DFT results

| formula | system | theory | remark | result |
|---|---|---|---|---|
| amorphous HfO2 surface with OH at an areal density of 6.7 nm⁻² | surface O atom (bonded to H and Hf, and to Al of the adsorbate; level with the adsorbate-free surface's top heavy atom) beside intact adsorbed Al(NMe2)3, areal coverage of 0.84 per square nanometer | r2SCAN ΔSCF on r2SCAN+rVV10 geometries | its lab check passed, but had no case like this; one small patch, and a learned potential made the glass; at best metastable, as a reacted form is lower | EB(O 1s) (adsorbate-free surface E_vac = 0, calibrated to one experimental line) 537.44 eV; EB(O 1s) − EB(substrate O 1s) 3.09 eV; initial-state part of BE(O 1s) − BE(substrate O 1s) 1.59 eV; final-state term of ΔEB(O 1s) relative to the substrate peak 1.50 eV |
| hydroxylated wurtzite ZnO(0001), with 5.6 bridging OH per nm² | surface O atom (bonded to H and Zn, and to Al of the adsorbate; donating an H bond to O; 0.6 Å above the adsorbate-free surface's top heavy atom) beside reacted AlEt3 (split into C4H10Al (on O) and C2H5 (on Zn)), coverage 0.92 per nm² | PBEsol ΔSCF on r2SCAN+rVV10 geometries | its lab check passed, but had no case like this; the slab has an unscreened polarization field; the slab's own field lowers the top's lines by roughly 0.2 eV against the substrate's; other products may be lower | EB(O 1s) (adsorbate-free surface E_vac = 0, calibrated to one experimental line) 534.65 eV; EB(O 1s) − EB(substrate O 1s) 1.12 eV |
| surface-hydroxylated (0001) α-Al2O3 (areal density of bridging OH = 15.3 nm⁻²) | surface O atom (bonded to H and Al, and to Al of the adsorbate; 0.2 Å above the adsorbate-free surface's top heavy atom) beside the adsorbed product of the step O-AlMeCl* + O3 → O-AlCl(CH2-OOOH)* (earlier: AlMe2Cl monomer binds at O-H and loses Me as CH4), areal coverage of 0.73 per square nanometer | HSE06 ΔSCF on r2SCAN+rVV10 geometries | its lab check passed, but had no case like this; the product may have lower forms | EB(O 1s) (adsorbate-free surface E_vac = 0, calibrated to one experimental line) 536.63 eV; EB(O 1s) − EB(substrate O 1s) 2.48 eV |
| α-cristobalite SiO2(101) slab carrying 4.9 OCH3 per nm² of surface | O atom (in OH; bonded to H, and to C of the surface; accepting an H bond from O, donating an H bond to O) of reacted H2O (split into CH4O (with CH3 from the slab, with no bond to the surface) and H (on O)), areal coverage of 0.61 per square nanometer | r2SCAN ΔSCF on r2SCAN+rVV10 geometries | its lab check passed, but had no case like this; other products may be lower | EB(O 1s) (adsorbate-free surface E_vac = 0, calibrated to one experimental line) 537.70 eV; EB(O 1s) − EB(substrate O 1s) 0.85 eV; initial-state part of BE(O 1s) − BE(substrate O 1s) 0.27 eV; final-state term of ΔEB(O 1s) relative to the substrate peak 0.58 eV |
| Si(111) with OH chemisorbed on all top-layer Si atoms, one per atom | surface O atom (bonded to 2 H and Si; donating an H bond to Br, donating an H bond to O; 0.1 Å below the adsorbate-free surface's top heavy atom) beside reacted HBr (split into Br (with no bond to the surface) and H (on O)), areal coverage of 0.87 per square nanometer | HSE06 ΔSCF on r2SCAN+rVV10 geometries | its lab check passed, but had no case like this; an idealized termination; other products may be lower | EB(O 1s) (adsorbate-free surface E_vac = 0, calibrated to one experimental line) 538.23 eV |
| clean m-ZrO2(-111) | surface O atom (bonded to 2 Zr, and to Ti of the adsorbate; 0.1 Å above the adsorbate-free surface's top heavy atom) beside reacted Ti(OiPr)4 (split into C9H21O3Ti (on O and Zr) and C3H7O (on Zr)), areal coverage of 0.56 per square nanometer | HSE06 ΔSCF on r2SCAN+rVV10 geometries | its lab check passed, but had no case like this; other products may be lower | EB(O 1s) (adsorbate-free surface E_vac = 0, calibrated to one experimental line) 535.00 eV; EB(O 1s) − EB(substrate O 1s) -0.18 eV |
| hydroxylated β-Ga2O3(010) surface with 5.8 terminal and 5.8 bridging OH groups per nm² | O atom (in C4H10GaO3; bonded to C and O) of the adsorbed product of the step O-GaEt2* + O3 → O-GaEt(CH2CH2-OOOH)* (earlier: GaEt3 binds at O-H and loses Et as C2H6), areal coverage of 0.73 per square nanometer | r2SCAN ΔSCF on r2SCAN+rVV10 geometries | its lab check passed, but had no case like this; the product may have lower forms; less sure, as electrons probably drifted into a level that the hole pulls down | EB(O 1s) (adsorbate-free surface E_vac = 0, calibrated to one experimental line) 538.56 eV; EB(O 1s) − EB(substrate O 1s) 2.82 eV; final-state term of ΔEB(O 1s) relative to the substrate peak 0.41 eV |
| hydroxylated hexagonal La2O3(0001) with a surface OH concentration of 10.0 × 10¹⁴ cm⁻² | surface O atom (bonded to H and 2 La, and to Zr of the adsorbate; 0.2 Å above the adsorbate-free surface's top heavy atom) beside the adsorbed product of the step O-Zr(NEtMe)3* + H2O → O-Zr(NEtMe)2(OH)* + HNEtMe (earlier: Zr(NEtMe)4 binds at O-H and loses NEtMe as HNEtMe), areal coverage of 0.83 per square nanometer | r2SCAN ΔSCF on r2SCAN+rVV10 geometries | its lab check passed, but had no case like this; one of several forms of this termination; the surface is metastable, as it has a lower form; the product may have lower forms; a little less sure, as it converged slowly | EB(O 1s) (adsorbate-free surface E_vac = 0, calibrated to one experimental line) 534.93 eV |